MACE-MPA-0 (machine-learned potential) run on Mg3La4Sn in R-3m finished: c44 = 15.12 GPa, Voigt-Reuss-Hill Poisson ratio ν_VRH = 0.305, longitudinal wave velocity of the polycrystalline aggregate = 3.548 km/s, v_t (polycrystal) = 1.881 km/s, θ_D from elastic constants = 199.7 K
DFT-LDA run on BiO₂ in C2/c, biaxially strained by +1% in the (001) plane (remark: doubtful) finished: hole effective mass m_h* harmonically averaged over directions = 1.977 m0
SevenNet-l3i5 (machine-learned potential) run on Ca₂SrBaAs₂O in I4mm (remark: without LO-TO splitting) finished: maximum zone-center phonon frequency (no LO-TO splitting) = 308 cm^-1
DFT (PBEsol) run on NiBa₂O₃F in P4/nmm finished: magnetic moment = 0.13 μB per atom
LAK run on ordered TaW₄.₅Mo₀.₅ in P-3m1, biaxially strained by +1.6% in the (11-20) plane finished: N(E) within ~0.4 eV of E_F = 0.359 states/eV per atom
HISS run on SnAlCu₆ in P-6m2 finished: atomic volume = 13.4 Å3/atom
r2SCAN meta-GGA run on ordered Hf₀.₅Ti₀.₅Br₃ in Fm-3m (remark: not the ground state) finished: magnetic moment = 0.25 μB per atom
DFT (PBEsol) run on Na3LuCl6 in R-3 finished: bulk modulus = 23 GPa
HSE06 hybrid DFT run on Al₂Ga₅InAs₈ in C2, at a pressure of 4.5 GPa finished: unit cell dimension a = 7.964 angstrom, b lattice parameter = 11.25 angstrom, lattice constant c = 7.966 angstrom, calculated density = 5.199 g/cm3, mean nearest-neighbour (NN) spacing = 2.421 angstrom, minimum distance from Ga to its nearest neighbors = 2.392 angstrom
DFT (PBEsol) run on PdFe₅Pt₂ in Imm2, with the lattice vectors of Mn₂Fe₅Pd (remark: doubtful) finished: magnetic moment = 0.61 μB per atom
MACE-MPA-0 (machine-learned potential) run on ZnIr₂V in P4/mmm (remark: without LO-TO splitting) finished: maximum zone-center phonon frequency (no LO-TO splitting) = 241 cm^-1
AM05 run on TaC in Cmcm, on the lattice of TaB finished: N(E) within ~0.2 eV of E_F = 0.493 states/eV per atom, average Fermi velocity = 6.319 10⁵ m/s